Within r2SCAN, Ir2RhMg3Y3 [P-62m] is found to have an ε″ (interband, 0.5 eV) of 36, an ε″ (interband, 0.75 eV) of 47, an ε″ (interband, 1 eV) of 36, an ε″ (interband, 1.25 eV) of 41, an ε″ (interband, 1.5 eV) of 32 and an ε″ (interband, 2 eV) of 20.

AuCuLa2 [Amm2] was studied in r2SCAN, where its ε″ (interband, 3 eV) equals 7.5 and its ε″ (interband, 5 eV) equals 5.0.

AlFeRh2 [P4/mmm] was studied in r2SCAN, where its ε″ (interband, 0.5 eV) equals 24, its ε″ (interband, 0.75 eV) equals 22, its ε″ (interband, 1 eV) equals 19, its ε″ (interband, 1.25 eV) equals 17, its ε″ (interband, 1.5 eV) equals 24 and its ε″ (interband, 2 eV) equals 20.

MgPd6Cu [P4/mmm] was studied in r2SCAN, where its ε″ (interband, 0.5 eV) equals 68, its ε″ (interband, 0.75 eV) equals 44, its ε″ (interband, 1 eV) equals 28, its ε″ (interband, 1.25 eV) equals 23, its ε″ (interband, 1.5 eV) equals 21 and its ε″ (interband, 2 eV) equals 17.

ScMgAu2Zn2 [P-3m1] was studied in r2SCAN, where its ε″ (interband, 3 eV) equals 9.1 and its ε″ (interband, 5 eV) equals 6.3.

LaNb2Al4 [I4/mmm] was studied in r2SCAN, where its ε″ (interband, 3 eV) equals 15 and its ε″ (interband, 5 eV) equals 9.5.

CaCu2Au10 [Fmmm] was studied in r2SCAN, where its ε″ (interband, 3 eV) equals 8.4 and its ε″ (interband, 5 eV) equals 5.0.

Within r2SCAN, Hf6Sn2P [P-62m] is found to have an ε″ (interband, 0.5 eV) of 46, an ε″ (interband, 0.75 eV) of 36, an ε″ (interband, 1 eV) of 35, an ε″ (interband, 1.25 eV) of 32, an ε″ (interband, 1.5 eV) of 30 and an ε″ (interband, 2 eV) of 23.

Within r2SCAN, VFe5Al2 [I4/mmm] is found to have an ε″ (interband, 0.5 eV) of 63, an ε″ (interband, 0.75 eV) of 42, an ε″ (interband, 1 eV) of 34, an ε″ (interband, 1.25 eV) of 29, an ε″ (interband, 1.5 eV) of 24 and an ε″ (interband, 2 eV) of 24.

Within r2SCAN, NbTiHf2O [P4/mmm] is found to have an ε″ (interband, 3 eV) of 13 and an ε″ (interband, 5 eV) of 9.7.

Sc2LaO4 [Fd-3m] was studied in r2SCAN, where its ε″ (interband, 0.5 eV) equals 1.3, its ε″ (interband, 0.75 eV) equals 1.1, its ε″ (interband, 1 eV) equals 1.2, its ε″ (interband, 1.25 eV) equals 0.83, its ε″ (interband, 1.5 eV) equals 0.95 and its ε″ (interband, 2 eV) equals 0.49.

Within r2SCAN, ScIrGaAl4 [P4/mmm] is found to have an ε″ (interband, 0.5 eV) of 30, an ε″ (interband, 0.75 eV) of 24, an ε″ (interband, 1 eV) of 22, an ε″ (interband, 1.25 eV) of 21, an ε″ (interband, 1.5 eV) of 19 and an ε″ (interband, 2 eV) of 19.

Within r2SCAN, ZnCu2Ba [R-3m] is found to have an ε″ (interband, 3 eV) of 4.6 and an ε″ (interband, 5 eV) of 3.2.

Ga2InNi5 [I4/mmm] was studied in r2SCAN, where its ε″ (interband, 3 eV) equals 7.8 and its ε″ (interband, 5 eV) equals 12.

Within r2SCAN, Al2Fe3Mn [Cmmm] is found to have an ε″ (interband, 0.5 eV) of 75, an ε″ (interband, 0.75 eV) of 56, an ε″ (interband, 1 eV) of 43, an ε″ (interband, 1.25 eV) of 36, an ε″ (interband, 1.5 eV) of 28 and an ε″ (interband, 2 eV) of 19.

Within r2SCAN, Ga8AgCu2 [C2/m] is found to have an ε″ (interband, 3 eV) of 11 and an ε″ (interband, 5 eV) of 3.9.

Within r2SCAN+rVV10, Pd2Ba3As4 [C2/m] is found to have an ε″ (interband, 3 eV) of 8.9 and an ε″ (interband, 5 eV) of 6.4.

Within r2SCAN, Rh4Mg3Si [I4/mmm] is found to have an ε″ (interband, 3 eV) of 10 and an ε″ (interband, 5 eV) of 5.9.

Within r2SCAN, In4Ag2PtBa [R-3m] is found to have an ε″ (interband, 0.5 eV) of 47, an ε″ (interband, 0.75 eV) of 44, an ε″ (interband, 1 eV) of 30, an ε″ (interband, 1.25 eV) of 21, an ε″ (interband, 1.5 eV) of 17 and an ε″ (interband, 2 eV) of 20.

Zn2Na3KGe2 [Pm] was studied in r2SCAN, where its ε″ (interband, 3 eV) equals 15 and its ε″ (interband, 5 eV) equals 4.6.

Within r2SCAN, Pd6Ca2Te [C2/m] is found to have an ε″ (interband, 0.5 eV) of 74, an ε″ (interband, 0.75 eV) of 31, an ε″ (interband, 1 eV) of 26, an ε″ (interband, 1.25 eV) of 24, an ε″ (interband, 1.5 eV) of 20 and an ε″ (interband, 2 eV) of 13.

Within r2SCAN, PdNiMg2As2 [Ibam] is found to have an ε″ (interband, 3 eV) of 11 and an ε″ (interband, 5 eV) of 8.4.

Pt6NiCo [P4/mmm] was studied in r2SCAN, where its ε″ (interband, 0.5 eV) equals 113, its ε″ (interband, 0.75 eV) equals 83, its ε″ (interband, 1 eV) equals 61, its ε″ (interband, 1.25 eV) equals 43, its ε″ (interband, 1.5 eV) equals 36 and its ε″ (interband, 2 eV) equals 26.

Within r2SCAN, Cu4Sr3 [Cmcm] is found to have an ε″ (interband, 3 eV) of 5.3 and an ε″ (interband, 5 eV) of 3.0.

Within r2SCAN+U, Mo3Cu2YbO12 [P21/m] is found to have an ε″ (interband, 0.5 eV) of 2.1, an ε″ (interband, 0.75 eV) of 0.07, an ε″ (interband, 1 eV) of 0.12, an ε″ (interband, 1.25 eV) of 0.15, an ε″ (interband, 1.5 eV) of 0.02 and an ε″ (interband, 2 eV) of 1.6.

Within r2SCAN, Zr2Hf7Sc [Cmmm] is found to have an ε″ (interband, 3 eV) of 15 and an ε″ (interband, 5 eV) of 7.3.

Within r2SCAN, AgPt5Fe4 [P4/mmm] is found to have an ε″ (interband, 0.5 eV) of 33, an ε″ (interband, 0.75 eV) of 27, an ε″ (interband, 1 eV) of 22, an ε″ (interband, 1.25 eV) of 23, an ε″ (interband, 1.5 eV) of 25 and an ε″ (interband, 2 eV) of 26.

Rh4YO8 [R-3m] was studied in r2SCAN, where its ε″ (interband, 0.5 eV) equals 7.6, its ε″ (interband, 0.75 eV) equals 2.8, its ε″ (interband, 1 eV) equals 1.4, its ε″ (interband, 1.25 eV) equals 1.2, its ε″ (interband, 1.5 eV) equals 0.80 and its ε″ (interband, 2 eV) equals 0.39.

Pd6Au5Ge [Immm] was studied in r2SCAN, where its ε″ (interband, 0.5 eV) equals 56, its ε″ (interband, 0.75 eV) equals 34, its ε″ (interband, 1 eV) equals 37, its ε″ (interband, 1.25 eV) equals 34, its ε″ (interband, 1.5 eV) equals 28 and its ε″ (interband, 2 eV) equals 17.

Within r2SCAN, Hf2Zr [Cmcm] is found to have an ε″ (interband, 3 eV) of 18 and an ε″ (interband, 5 eV) of 6.8.

Mg2AgAu5 [Pbam] was studied in r2SCAN, where its ε″ (interband, 3 eV) equals 7.3 and its ε″ (interband, 5 eV) equals 4.0.

InPt5 [Cmmm] was studied in r2SCAN, where its ε″ (interband, 0.5 eV) equals 98, its ε″ (interband, 0.75 eV) equals 69, its ε″ (interband, 1 eV) equals 50, its ε″ (interband, 1.25 eV) equals 41, its ε″ (interband, 1.5 eV) equals 40 and its ε″ (interband, 2 eV) equals 27.